{"formula": "ordered Zr0.25Ti0.75Si", "sg": "Cm, No. 8", "case": "[100] axis strained uniaxially by +1%", "xc": "DFT (PBEsol)", "lowest zone-centre optic mode frequency (negative when imaginary) [cm^-1]": 159.2}
{"formula": "Ta5Pd2", "sg": "I4/mmm, No. 139", "case": "+2.4% isotropic strain within the (001) plane", "xc": "DFT (PBEsol)", "lowest zone-centre optic mode frequency (negative when imaginary) [cm^-1]": 65.80}
{"formula": "SrCaNI", "sg": "P-3m1, No. 164", "case": "-0.5% isotropic strain within the (0001) plane", "xc": "r2SCAN meta-GGA", "lowest zone-centre optic mode frequency (negative when imaginary) [cm^-1]": 49.34, "⟨ε∞⟩": 5.117, "long-wavelength index of refraction (isotropic average)": 2.262, "birefringence Δn (ne − no)": 0.009}
{"formula": "Fr2AgAsCl6", "sg": "Fm-3m", "case": "+2.4% biaxial strain in the (001) plane", "xc": "DFT (PBEsol)", "lowest zone-centre optic mode frequency (negative when imaginary) [cm^-1]": 36.29, "⟨ε∞⟩": 5.196, "long-wavelength index of refraction (isotropic average)": 2.280, "birefringence Δn (ne − no)": 0.102}